Simulation summary

| Formula | Symmetry | Case | Method | Remark | Result |
|---|---|---|---|---|---|
| W₂Al₂BiSb | Amm2, No. 38 | - | DFT (PBE) | - | atomic volume 18.1 Å³/atom |
| ZrGe₂Si₃N₈ | R3̄m, No. 166 | - | DFT (PBEsol) | - | atomic volume 9.8 Å³/atom |
| LiIO₃ | P6₃, No. 173 | neutral vacancy on the I sublattice (VI), 30-atom supercell | DFT (PBE) | - | mean outward relaxation of the nearest neighbours around the defect -0.597 Å; displacement d_max of the most displaced host atom 1.660 Å |
| ferroelectric LiNbO₃ (112̄0) | R3c, No. 161 | film thickness 5.2 Å | SevenNet-0+D3(BJ) (machine-learned potential) | - | E_surf 1.13 J/m2 |
| ordered SnGe₀.₅Si₁.₅N₄ | Pm, No. 6 | - | PET-OMat-S+D3(BJ) (machine-learned potential) | - | formation energy per atom -0.53 eV per atom |
| BaCr₂As₂ | I4/mmm, No. 139 | - | MACE-MPA-0 (machine-learned potential) | not the ground state; doubtful: it relaxed to a cell whose proportions differ from the given one's by over 8% | atomic volume 20.9 Å³/atom |
| β-GaTe | - | nanosheet, 2-layer stack | PBE+D3(BJ) | - | average nearest-neighbour interatomic distance 2.564 Å; vertical height h between the lowest and highest atoms 13.38 Å; mean layer spacing 8.365 Å |
| Ti₃Co₃Ge₂Si | P6̄, No. 174 | - | revPBE | - | electronic density of states near the Fermi level (within about 0.4 eV) 0.730 states/eV per atom |
| Ni4AuCuSn2 | R-3m | - | BLYP | - | electronic density of states near the Fermi level (within about 0.4 eV) 0.521 states/eV per atom |
| zinc-blende HfC | F4̄3m, No. 216 | - | DFT (PBEsol) | - | calculated E_gap 0.19 eV |
| ordered LiI₀.₂₅Cl₀.₇₅ | Pm3̄m, No. 221 | - | PET-OMAD-S (machine-learned potential) | doubtful: the cell and its end members may not have kept one structure | E_mix (ref. LiCl and LiI, both Fm3̄m) 68.80 meV per atom |
| ordered In₀.₂Al₀.₈Sb | Cm, No. 8 | S substitutional on Sb (SSb) (site 2 of 5), 1-in-15 replacement | SevenNet-0 (machine-learned potential) | - | substitution energy E_sub -0.74 eV |